Simulation summary

| Crystal | Symmetry | System | Theory | Theoretical VBM–CBM gap [eV] | experiment |
|---|---|---|---|---|---|
| Ti2PbBaO6 | Imm2 | - | HSE06 hybrid DFT | 3.76 | - |
| ordered Sn0.5Ge0.5N | Ima2 | (010) surface plane, film thickness 11.5 Å | HSE06+D3(BJ) | 1.24 | - |
| ordered Sn0.5Ge0.5O2 | P-421m | (100) surface plane, film thickness 9.3 Å | HSE06 hybrid DFT | 3.08 | - |
| SnHfO4 | Cmmm | (100) surface plane, film thickness 13.4 Å | HSE06@PBE | 3.25 | - |
| YInGeMoS8 | I-4m2 | - | DFT-LDA | 0.00 | - |
| Si2GeN4 | P21/m | (010) surface plane, film thickness 7.4 Å | DFT (PBE) | 1.08 | - |
| Hf3ZrW2N6 | R3 | - | DFT (PBEsol) | 0.00 | - |
| Na4BrF3 | Pm-3m | - | r2SCAN meta-GGA | 5.95 | - |
| ordered ZnS0.6Te0.4 | C2 | (100) surface plane, film thickness 13.4 Å | DFT (PBE) | 1.31 | - |
| ordered K0.8Na0.2Cl | I4/m | - | HSE06@PBE | 6.49 | - |
| ordered GaAs0.5Sb0.5 | P3m1 | - | HSE06+D4 | 0.00 | GaAs0.5Sb0.5 (alloy, F-43m): band gap 0.81 eV |
| GaInLi3 | - | (11-20) surface slab, thickness ≈ 9 Å, Hg substituted for the outermost In | DFT (PBE) | 0.00 | - |
| NbTaSi | P3m1 | (11-20) surface plane, film thickness 6.7 Å | DFT (PBE) | 0.00 | - |
| rock-salt SnTe | - | (110) surface plane, film thickness 4.5 Å | HSE06 hybrid DFT | 1.36 | bulk SnTe (NaCl type, Fm-3m): band gap 0.18 eV (300 K) |
| Mg6SeTe5 | P-3m1 | - | PBE0@PBE | 1.74 | - |
| AlGa2AsSb2 | Imm2 | (100) surface plane, film thickness 8.5 Å | HSE06 hybrid DFT | 1.22 | - |